[PBEsol ΔSCF on r2SCAN+rVV10 geometries] OH-terminated m-HfO₂(001) (7.6 bridging OH nm⁻²), F atom (bonded to Hf of the surface) of reacted HF (split into F (on Hf) and H (on O)), at a coverage of 0.95/nm² (remark: its lab check passed, but had no case like this; other products may be lower): binding energy Eb of the fluorine 1s level with respect to the vacuum level of the surface without adsorbates (calibrated to one measured line) = 689.05 eV
[GGA-PBEsol] Si(100)-(2×1):H with one H bonded to each Si of every dimer, band of the bend of BH bonded to B and Si (the higher in wavenumber of 2 such; one mode per cell) at the reacting site after the step Si-H* + B2H6 → Si-B2H5* + H2, lateral cell size 1.2 nm² (remark: the product may have lower forms): harmonic frequency ω = 965 1/cm
[r2SCAN on HSE06 geometries] MgO in Fm-3m, B on Mg's site next to N on O's site, charge +1, spin 1/2, about Cs symmetry, nucleus: O with 5 Mg at 1.99 to 2.06 Å, 2.9 Å from the atom with the most spin, mean of 2 alike (remark: this charge is never the stable one; in a test radical the isotropic part was over 25% off the all-electron value): isotropic ¹⁷O hyperfine constant A_iso = -4.69 MHz, anisotropic ¹⁷O hyperfine coupling constant b (A∥ = a + 2b) = -5.59 MHz
[PBEsol ΔSCF on r2SCAN+rVV10 geometries] (OH + H)/Ge(100)-(2×1) (one pair per dimer, all OH on one side of the row), Zr atom (in C9H17N2Zr; bonded to 2 N and 5 C, and to O of the surface) of the adsorbed product of the step O-H* + ZrCp(NMe2)3 → O-Zr(C5H5)(NMe2)2* + HNMe2, at a coverage of 0.78/nm² (remark: its lab check passed, but had no case like this; its calibration, in a metal, may not carry over; the product may have lower forms; less sure for a transition metal in a compound): binding energy Eb of the zirconium 3d5/2 level with respect to the vacuum level of the surface without adsorbates (calibrated to one measured line) = 184.90 eV
[r²SCAN] excess carbon atom in a-Ta₃₆Si₁₄N₅₀, one model cell, minimum-energy site, neighbouring Ta atoms at 2.03, 2.21, 2.25, 2.39 and 2.58 Å, no ZPE (remark: not checked against measurements; a most stable site has a host atom moved to another place, and a lower one may have been missed; a learned potential made the glass): heat of solution per atom at the most favorable site, relative to diamond = -0.38 eV
[r²SCAN] silicon dangling bond back-bonded to three silicon atoms near the interface of Al₂O₃ with Si(001), 0.9 Å into the Si from interface 1, the upper (001) face of Si against Al2O3, total charge -1, reaction: Si-H + H in a bond of the channel → bare Si + H2 (remark: one path at one site in one model; the bonds that change differ from those named; the same calculation in HSE06 missed its lab check): energy of the initial state relative to the neutral dangling bond alone, H2 in the gas and an electron at the conduction edge of Si = -0.72 eV, energy of the transition state relative to the neutral dangling bond alone, H2 in the gas and an electron at the conduction edge of Si = 1.25 eV
[HISS] C dangling bond with three Si back bonds near the interface of SiO₂ on 4H-SiC{0001} polar faces, 0.8 Å into the 4H-SiC from interface 2, the C face, (000-1), of 4H-SiC against SiO2, total charge 0, reaction: C-H + H2O → C-OH + H2 (remark: one path at one site in one model; not checked against measurements): energy of the initial state with respect to a lone neutral passivated site and a free H₂O molecule = -0.17 eV, energy of the final configuration relative to an isolated uncharged passivated centre and one H₂O molecule in vacuum = 2.30 eV
[r2SCAN ΔSCF on r2SCAN+rVV10 geometries] amorphous SiO2 with 2.1 OSiMe3 and 2.1 OH per nm², C atom (in C5H9N2, which has no bond to the surface; bonded to 3 H and N; C-N 1.45 Å) of reacted 1,3-dimethylimidazol-2-ylidene (turned into C5H9N2 (with H from the slab, with no bond to the surface)), coverage 0.69 per nm² (remark: not checked against measurements; one small patch, and a learned potential made the glass; the surface is metastable, as it has a lower form; other products may be lower): core-level C 1s binding-energy shift (relative to C bonded to 3 H and N in gaseous IMe) = 0.60 eV, initial-state part of the C 1s shift (relative to C bonded to 3 H and N in gaseous IMe) = 1.42 eV, final-state (screening) part of the C 1s shift (relative to C bonded to 3 H and N in gaseous IMe) = -0.82 eV
[rev-vdW-DF2] Mo(CH₂CHCH₂)(CO)₂* → Mo(CO)₂* + CH₂CHCH₂* on Mo(111) (remark: the barrier may be far too high, as the path may not begin at the reactant's lowest pose): Mo-C bond length in the transition state (breaking bond) = 3.36 Å, magnitude of the TS imaginary frequency with the slab atoms held fixed = 43 1/cm, net Bader charge on the adsorbate in the activated complex = -2.43 e, ZPE correction to the forward barrier = -0.06 eV
[HSE06 ΔSCF on r2SCAN geometries] aluminum nitride, pair made of a Ga dopant on an Al site and a Si dopant on an Al site (GaAl–SiAl), charge +1, atom: Ga with 4 N at 1.93 to 2.00 Å, part of the defect (remark: such values missed their lab check, which had only other elements): ΔEB(Ga 2p) relative to Ga_Al (q = 0) = 0.61 eV
[LAK on r2SCAN geometries] amorphous indium gallium zinc oxide with an atomic ratio of In:Ga:Zn = 2:1:1, In atom (bonded to 4 O; 3.86 Å from the defect) at interstitial H (charge -1; as a hydroxyl; nearest metals Zn at 2.6 Å, Ga at 2.7 Å, In at 2.7 Å, In at 2.7 Å and Zn at 3.1 Å) (remark: such values missed their lab check, which had only other elements; a learned potential made the glass; it may ionize in a larger cell; metals trap two of the electrons, and in HSE06 such forms are almost never as stable as charge +1): ¹¹⁵In quadrupole coupling C_Q (eQV_zz/h) = 155 MHz
[DD-PBE0 on HSE06 geometries] bixbyite indium(III) oxide, pair made of a Zr dopant on an In site and an In vacancy defect (ZrIn–VIn), charge -1, spin 1/2, on the In site with 6 O at a mean 2.18 Å and the In site with 6 O at a mean 2.19 Å, about C1 symmetry, nucleus: Zr with 6 O at 1.97 to 2.26 Å, part of the defect, 5.37 Å from the atom with the most spin (remark: this charge is never the stable one): spin-up minus spin-down electron count in the atom's Voronoi cell = 0.000 electrons